Calculated properties

PdSn6 (P4/mmm) by SevenNet-l3i5 (machine-learned potential) (remark: doubtful: it relaxed to a cell whose proportions differ from the given one's by over 8%) → ΔH_f -0.12 eV/atom
Ti2Pd7 (C2/m) by MACE-MPA-0 (machine-learned potential) → atomic volume 16.1 Å³ per atom
TaNbSe (P4mm) by vdW-DF3-opt1 → density of electronic states g(E) within roughly 0.2 eV on either side of the Fermi level 0.597 states/eV per atom
B2 IrAl (Pm-3m) by PBEsol (remark: doubtful) → average v_F 4.038 10⁵ m/s
PbTiGeO5 (C2/c) by PBEsol → atomic volume 12.9 Å³ per atom
BaV3O8 (C2/m) by r2SCAN → ΔH_f -2.82 eV/atom
LaYAl2O6 (R32) by r²SCAN0 → calculated lowest direct bandgap 7.491 eV
NbIrGe (P-42m) by BLYP → calculated bandgap 0.00 eV
HfTiS2Se2 (Cm) by SCAN+rVV10 → calculated lowest direct bandgap 0.292 eV
CrTi5MoN7 (R3m) by PBEsol → ΔH_f -1.49 eV/atom
Tl2SeCl4Br2 (I4/mmm), (001) in-plane biaxial strain of -1.5% by HSE06 → calculated lowest direct bandgap 3.200 eV, hole conductivity effective mass (directional harmonic mean) 3.228 m₀, E_strain 1.191 meV/atom, mean in-plane stress σ_∥ (positive = tensile) -0.391 GPa
AlBSb2 (R3m), (10-10) in-plane biaxial strain of +1.5% by MACE-MPA-0 (machine-learned potential) → E_strain 3.561 meV/atom, mean in-plane stress σ_∥ (positive = tensile) 1.591 GPa
Sr2Mn4Si3Ge (Amm2) by PBEsol → density of electronic states g(E) within roughly 0.2 eV on either side of the Fermi level 0.579 states/eV per atom, spin polarisation near the Fermi level -29.91 %, largest on-site spin moment 2.007 μB
CrCo2Ni9 (P4/mmm) by r2SCAN → density of electronic states g(E) within roughly 0.4 eV on either side of the Fermi level 1.068 states/eV per atom, spin polarisation near the Fermi level -36.47 %, largest on-site spin moment 2.761 μB
SnPb5O8 (P-1) by PBE0 → strong-absorption onset (α = 10 μm⁻¹) 4.460 eV, R at 589 nm 14.33 %, refractive index at 589 nm 2.218, extinction coefficient κ (λ = 589 nm) 0.000, refractive index at 193 nm 2.441, extinction coefficient κ (λ = 193 nm) 1.606
Zn2HfPbO6 (R3) by HSE06 (remark: doubtful: it includes the strain energy of another functional's geometry) → ΔH_f -1.93 eV/atom
GaVO4 (Pnc2) by LDA → calculated lowest direct bandgap 2.027 eV
TiNi3Au2 (Cmmm) by PBEsol → elastic Debye temperature θ_D 350.4 K
C10H6N2Se2 (P-1) by PET-OMAD-S+D3(BJ) (machine-learned potential) → bulk modulus B 14 GPa
In4BN4As (R3m) by rev-vdW-DF2 → atomic volume 16.1 Å³ per atom
SrZnBiH (P3m1) by PBEsol → effective mass of electrons 0.04 m₀
delta-AuSn (P63/mmc), +0.75% uniaxial strain along [0001] by TASK → calculated bandgap 0.00 eV; vs lab value: unstrained AuSn (B8_1, P63/mmc): band gap 0 eV (a metal, no gap)
Mg5PdIn2 (I4/mmm), (001) in-plane biaxial strain of +0.5% by CHGNet 0.3.0 (machine-learned potential) → E_strain 0.062 meV/atom, mean in-plane stress σ_∥ (positive = tensile) 0.094 GPa
NbIr (P2/m) by r2SCAN → density of electronic states g(E) within roughly 0.2 eV on either side of the Fermi level 0.945 states/eV per atom